Calculated properties

Ba2AgO3(110) surface (space group #71); r2SCAN; IP: 3.89 eV